Simulation summary

1. gas-phase dissociative electron attachment e⁻ + Zr(MeCp)Me → Zr(MeCp)⁻ + CH3: CCSD(T)//ωB97X-D3(BJ) (remark: not checked against measurements) thermochemical threshold energy at 0 K 2.28 eV
2. gas-phase dissociative ionization e⁻ + SeMe(NiPr2) → Se(NiPr2) + CH3⁺ + 2 e⁻: B2GP-PLYP-D3(BJ)//ωB97X-D3(BJ) (remark: not checked against measurements) thermochemical threshold energy at 0 K 11.79 eV